First-principles data

With GGA-PBEsol, we obtain for the B27 TiSi (010) surface (7.2-Å-thick slab) an electron work function of 4.01 eV.

With PW91, we obtain for the (11-20) surface of In2PSb (R3m) (4.4 Å film) an EA of 3.51 eV.

Calculations on ordered Cs2Na0.5Li0.5CoF6 (R3m, #160) with PBE+U yield a magnetization M of 0.40 μB/atom.

Calculations on the neutral point defect As_Si in Si3As4 (P-43m, #215) (supercell of 28 atoms, under silicon-rich conditions) with PBE+D3(BJ) (remark: doubtful: it includes the strain energy of another functional's geometry) yield a formation energy of 0.72 eV.

With GGA-PBE, we obtain for the (110) surface of IrCo3 (Cmc21) (4.4 Å film) a mean density of states in a window of roughly ±0.2 eV centred on EF of 1.295 states/eV per atom, a spin polarisation near the Fermi level of -65.92 % and a largest atomic spin magnetic moment of 1.942 Bohr magnetons.

Calculations on the GdPd3 (111) surface (Pm-3m, #221) (4.7-Å-thick slab) with GGA-PBEsol (remark: doubtful) yield a spin polarisation near the Fermi level of 22.27 %.

Calculations on the HfReS2Te2 (110) surface (Imm2, #44) (10.5-Å-thick slab) with WC yield a theoretical band gap Eg of 0.21 eV.

With SevenNet-l3i5 (machine-learned potential), we obtain for the (110) surface of tiemannite (HgSe) (8.9-Å-thick slab) a γ_surf of 0.12 J/m2.

Calculations on the (10-10) surface of MnFeTe2 (P-3m1) (7.0 Å film) with GGA-PBEsol yield a ⟨dNN⟩ of 2.537 Å, a slab thickness between the outermost nuclei of 5.896 Å and a min. internuclear distance of 2.457 Å.

With PET-OMat-S (machine-learned potential), we obtain for the neutral vanadium self-interstitial in VNiSi (F-43m, #216) (24-atom host supercell, chemical potentials taken from the elemental phases) a formation energy of 0.89 eV.

Calculations on the FeCoSi4 (11-20) surface (R-3m, #166) (5.6-Å-thick slab) with GGA-PBE (remark: doubtful) yield a mean density of states in a window of roughly ±0.2 eV centred on EF of 0.542 states/eV per atom.

With HSE03, we obtain for an ultrathin sheet of NiBr2 (R-3m, #166) (layer count 3) a magnetization M of 0.67 μB/atom.